{"formula": "AlN", "sg": "P63mc", "case": "ordered alloy with Sc on 1 of 8 Al sites, wurtzite structure, neutral Al7ScN8 cell of symmetry P3m1", "xc": "r2SCAN meta-GGA", "remark": "good to about 1 Å³", "volume difference from the pure host crystal per scandium atom [Å3]": 7.2}